Simulation summary

an isolated pair of neutral Li and Re atoms (lowest electronic state found) was studied in scalar-relativistic r2SCAN, where its energy of the next electron configuration found above the lowest (1.5 Å apart) equals 0.09 eV, its energy of the next electron configuration found above the lowest (1.6 Å apart) equals 0.29 eV, its energy of the next electron configuration found above the lowest (1.8 Å apart) equals 0.72 eV, its energy of the next electron configuration found above the lowest (2 Å apart) equals 0.45 eV and its energy of the next electron configuration found above the lowest (2.2 Å apart) equals 0.30 eV.